DFT results

Task: estimate the HSE06 hybrid DFT result for BrCaSeTl [R3m, rhombohedral].
Answer: computed E_gap 2.95 eV

Q: What does DFT (PBEsol) give for CdTlAs3O6 [R3]?
A: The conduction-band effective mass is 0.87 m0.

Task: estimate the DFT (PBEsol) result for Ba3GaO4F [I4/mcm].
Answer: elastic stiffness coefficient c33 149.7 GPa, elastic stiffness coefficient c44 48.44 GPa, Hill-averaged Poisson ratio 0.295, vL (polycrystal) 4.685 km s⁻¹, isotropic aggregate VS 2.526 km s⁻¹ and θD from the mean sound velocity 329.2 K

Q: What does r2SCAN meta-GGA give for Zr2Al [Amm2]?
A: The mean atomic volume is 21.1 A^3/atom.

Q: What does DFT (PBEsol) give for N₃TaZn₂ [Cmc2₁, orthorhombic]?
A: The mean atomic volume is 12.4 A^3/atom.

Task: estimate the DFT-LDA result for Al₂ScSi₂ [P3̄m1, trigonal].
Answer: formation enthalpy -0.34 eV per atom

Task: estimate the DFT (PBEsol) result for LaRhGe3 [Fmm2].
Answer: mean atomic volume 19.4 A^3/atom

Task: estimate the DFT (PBEsol) result for Fr₂H₆Pd [Fm3̄m, cubic].
Answer: formation enthalpy -0.25 eV per atom